DFT results

According to PBE, Co2Ni2Al3 (R-3m) has a density of electronic states g(E) within roughly 0.2 eV on either side of the Fermi level of 1.096 states/eV per atom, a spin polarization ratio near the Fermi energy of -44.95 % and a maximum site-projected spin moment of 1.138 Bohr magnetons. According to GFN1-xTB (tight binding), ordered Si0.5Sn0.5 (Fm-3m) (+1.5% (001) biaxial strain) has a lowest optical phonon frequency at Γ (imaginary shown as negative) of 283.0 cm^-1.